HSE06 hybrid DFT predicts that olivine-type CaMgGeO₄ has a calculated band gap of 5.56 eV. PBEsol+DMFT at 600 K with a fixed double counting, paramagnetic predicts that full-Heusler Co₂MnAl has a calculated paramagnetic-phase band gap from dynamical mean-field theory of 0.0 eV, a largest unscreened (instantaneous) local moment along one axis within DMFT of 3.46 Bohr magnetons and a largest screened local moment along one axis from paramagnetic DMFT of 3.23 Bohr magnetons.